{"formula": "Pt2CuZn", "sg": "I4/mmm", "case": "neutral Pt antisite on the Cu site (Pt_Cu), relative to the pure elements, supercell of 32 atoms", "xc": "r²SCAN", "formation enthalpy [eV]": 0.62}